Q: What does LAK on r²SCAN geometries give for InP (space group F-43m) doped with 3.1×10²⁰ cm⁻³ C occupying 1.56% of the In sublattice (neutral dopant array, unrelaxed cell (undoped r2SCAN+rVV10 lattice), site symmetry 3m, SOC off) (remark: not checked against measurements; another form is close in energy, and other methods may prefer it)?
A: The calculated mean energy of the majority-spin C p level in the gap (above the valence band edge) is 0.37 eV, the calculated bottom of the majority-spin C p level in the gap (above the valence band edge) is 0.33 eV, the calculated top of the majority-spin C p level in the gap (above the valence band edge) is 0.38 eV, the filling of the majority-spin C p level in the gap is 100 % and the share on C of the majority-spin C p level in the gap is 28 %.